Simulation summary

When LiMn2(PO4)2·2H2O [P1] is calculated with r2SCAN+U, the largest atomic moment is 4.24 μB, the magnetisation is 0.00 T and the lead of parallel spins over the best other order is -7 meV per magnetic atom. We ran r2SCAN+rVV10 on KRbS [Pnma] and found that its density is 2.74 g/cm³, its energy above competing phases is -22 meV/atom and its cohesive energy is 2.88 eV/atom. As measured, In2O3 (R-3c) has a band gap of 3.0 eV (corundum type, approximate). When corundum-type In2O3 is calculated with hybrid DFT (HSE06), the computed band gap is 2.8 eV. When MnMg2F6 [P-31m] (start: HSE06) is calculated with spin-polarised G₀W₀@HSE06, the margin from the conduction edge up to the lowest empty d level by G0W0 from HSE06 is 2.39 eV. We ran a search for hops corrected in HSE06 (with a learned potential, which alone relaxed some or all structures) on PbSnTe2 [P4/mmm] (ion: Pb, by: vacancy, directions: 1) and found that its migration barrier for Pb by vacancies along the easiest path, by HSE06 is 1.25 eV. When 4H-MnBaO3 is calculated with r2SCAN+U, the shear modulus is 83 GPa and the Young's modulus is 206 GPa. We ran G₀W₀@r2SCAN on CaGeB2O6 [R-3] (start: r²SCAN) and found that its least direct gap by G0W0 from r2SCAN is 8.11 eV and its excess of the least direct gap over the band gap by G0W0 from r2SCAN is 0.23 eV. We ran LAK on defect zinc-blende Si3P4 and found that its density is 2.56 g/cm³ and its energy above competing phases is 49 meV/atom.